DFT results

* copper dialuminide (#140), freestanding (101) thin film (t = 0.75 nm), 12 atomic layers, Al termination top and bottom, bulk-truncated d_12(Al–Cu) = 0.34 Å, ordered O adatoms (4.3 nm⁻²) on the top face only, 300 K, I ∥ [1-1-1]: r2SCAN (remark: not checked against measurements) ballistic conductance per width 4.52 G₀/nm, ballistic conductance per cross-sectional area 0.468 ×10¹⁵ S/m², ratio to the bulk's ballistic conductance per area 0.489, ratio to the bulk's conductivity (at the same constant relaxation time) 0.325, ratio to the clean film's ballistic conductance (along the same crystal direction) 0.725